HgZn2S2Te(100) surface (Imm2), thickness t = 8.0 Å by r2SCAN => ionization potential 5.7 eV
Cd5Se3Te2(100) surface (I-4m2), thickness t = 6.6 Å by HSE06 => ionization potential 5.8 eV
GaAlAsSb(11-20) surface (R3m), thickness t = 8.4 Å by LDA => ionization potential 5.0 eV
AgP3O8 (C2/m), (110) surface, 4.1 Å film by mBEEF => ionization potential 7.4 eV
Pb4SnS5(100) surface (I4/m), thickness t = 13.9 Å by PBEsol => ionization potential 4.2 eV
AgGaTe2(010) surface (P21/c), thickness t = 12.2 Å by r2SCAN => ionization potential 5.4 eV
Sr2MgS3(10-10) surface (P-3m1), thickness t = 7.0 Å by r2SCAN => ionization potential 4.9 eV
KPb2C2O6F (P63/mmc), sheet, 2 layers by LDA => ionization potential 5.6 eV
Al2BAs3(010) surface (Imm2), thickness t = 22.8 Å by LDA => ionization potential 4.8 eV
NaPbIrH6(110) surface (F-43m), thickness t = 10.4 Å by PBEsol => ionization potential 4.8 eV
AgBSe2, neutral Se vacancy (V_Se) (4-fold site) in a sheet, 32 atoms/cell by r2SCAN (remark: doubtful) => ionization potential 5.6 eV
RbBr2Cl (Cm), (010) surface, 12.8 Å film by LDA => ionization potential 6.6 eV
Cs3K2AuAs2, (11-20)-oriented slab, approximately 9 Å thick, indexed in the ordered unit cell, with In on the outermost Au sites by HISS+SOC => ionization potential 2.5 eV
CsAuClF2 (C2/m), (010) surface, 9.8 Å film by SCAN+rVV10 => ionization potential 6.5 eV
AuAsO4(100) surface (I-4), thickness t = 9.0 Å by r2SCAN => ionization potential 8.3 eV
SrScCuTe3 (P21/m), (010) surface, 8.4 Å film by r2SCAN => ionization potential 5.0 eV
K2RuCl4Br2(101) surface (I4/mmm), thickness t = 11.4 Å by HSE06 => ionization potential 6.8 eV
CsBi2F7 (Cmmm), (100) surface, 3.6 Å film by HSE06 => ionization potential 7.6 eV
BaSbO2Cl(100) surface (Cmcm), thickness t = 8.7 Å by r²SCAN+D3(BJ) => ionization potential 5.9 eV
CdZnS2(010) surface (Pna21), thickness t = 11.9 Å by WC => ionization potential 6.1 eV
KBH4 (P42/nmc), (100) surface, 9.3 Å film by r2SCAN => ionization potential 6.8 eV
In2SSe2 (C2/m), atomically thin sheet, layer count 1 by HISS => ionization potential 7.1 eV
In4GaAs4Sb (Cm), (010) surface, 4.3 Å film by PBEsol => ionization potential 5.1 eV
CsCl2(010) surface (C2/m), thickness t = 4.7 Å by HSE06 => ionization potential 6.8 eV
Ga2AlP2Sb(010) surface (Cm), thickness t = 8.0 Å by N12-SX => ionization potential 5.5 eV
theta-Al2O3(100) surface, thickness t = 11.5 Å by HSE06@PBE => ionization potential 8.2 eV
Ga3AlN2P2(11-20) surface (R3m), thickness t = 8.8 Å by HSE06 => ionization potential 5.5 eV
RbMgMnCl6(100) surface (C2), thickness t = 6.5 Å by HSE06 => ionization potential 8.2 eV
Ba3Si2As4 (C2/c), (001) surface, 12.9 Å film by r2SCAN => ionization potential 3.8 eV
SnTeS4, neutral Te-on-S antisite defect (Te_S) (next to 1 Sn and 2 Te) in a sheet, 36 atoms/cell by rev-vdW-DF2 (remark: doubtful) => ionization potential 6.2 eV
Ba2SnBi2(100) surface (Cmc21), thickness t = 4.7 Å by HISS => ionization potential 4.1 eV
PdTl2Cl6(111) surface (Fm-3m), thickness t = 11.2 Å by rSCAN => ionization potential 7.4 eV